AuCu3-type UIr₃; HISS; theoretical band gap: 0.00 eV; vs observed: band gap = 0 eV (AuCu3 type, a metal, no gap)
Ag4 Fe2 S1 Se7 Sn2 (space group Pm), under 4 GPa; DFT (r2SCAN); theoretical band gap: 0.28 eV